Crystal, Symmetry, Method, BSE-calculated electron–hole binding energy of the lowest-lying spin-singlet exciton [eV], Lowest-exciton singlet-triplet energy gap ΔE_ST [meV]
C4H2N2S2, "P-1, no. 2", the Bethe-Salpeter equation (on r2SCAN's bands), 1.406, 1404.6